Computed values

| Formula | Space group | Theory | Electron effective mass [electron masses] |
|---|---|---|---|
| Ba4Cu2O7 | P21/c | r²SCAN | 7.50 |